Computed values

Mo2S3Se (space group P3m1), P on the S site (P_S) (site 1 of 3), sublattice concentration 1/12; r²SCAN (remark: doubtful: it includes the strain energy of another functional's geometry); substitution energy: 1.8 eV
Ga2AlAsSb2(11-20) surface (space group P3m1), 4.2 Å thick film; PBEsol; VBM depth below vacuum: 5.1 eV
Mg3CdSnSiO8 (space group R3m); PBEsol (remark: doubtful); m_h* (harmonic average over directions): 1.706 m0
In2Ga4N3As3 (space group Cm); optB88-vdW; enthalpy of formation: -0.1 eV per atom
yttrium monoaluminate(11-20) surface (space group R-3c), 5.3 Å thick film; PBEsol (remark: doubtful: it includes the strain energy of another functional's geometry); surface energy per unit area: 1.4 J/m2
Co2Al5(001) surface (space group C2/m), 11.9 Å thick film; LDA; DOS within ~0.2 eV of E_F: 0.485 states/eV per atom
SnSSe (space group P3m1), isolated sheet, 3-layer slab; PBE+D3(BJ); ⟨d_NN⟩: 2.642 Å; vertical height h between the lowest and highest atoms: 14.94 Å; average spacing between adjacent layers: 5.931 Å
scandium sesquiselenide(010) surface (space group Pnma), 5.7 Å thick film; PW91; electron affinity (EA): 4.5 eV
Pt2Bi3Sb (space group R-3), (0001) surface, 7.9 Å film; PBE; work function: 4.1 eV
CuZnO2, thin (110)-oriented layer, ~8 Å slab cut parallel to {110} of the tetragonal parent structure, with Ge occupying the outermost Cu sites; r²SCAN; VBM depth below vacuum: 5.6 eV
trigonal Te (space group P3121), (0001) surface, 6.0 Å film; HSEsol; electron affinity (EA): 5.2 eV; vs expt.: Te (P3121): electron affinity = 4.44 eV (298 K)
In2Al2Se3Te3 (space group Pm); PBE+D3(BJ); enthalpy of formation: -0.4 eV per atom
In4Se3S (space group C2/m), isolated sheet, thickness 1 layer; PBE+D3(BJ) (remark: doubtful); VBM depth below vacuum: 6.1 eV
Ga2PAs (space group P3m1), neutral Ga vacancy (V_Ga) (site 5 of 6), 36-atom supercell, referenced to the pure elements; PET-OMat-S (machine-learned potential); formation energy E_f: 4.0 eV
In3GaAl2P6 (space group P3m1), neutral In vacancy (V_In) (site 1 of 3), 36-atom supercell; PBEsol+D3(BJ) (remark: doubtful); M_tot per cell: 0.177 μB; maximum atom-resolved spin moment: 0.013 μB
YCu(110) surface (space group Pm-3m), 14.7 Å thick film; PBE; DOS within ~0.2 eV of E_F: 0.765 states/eV per atom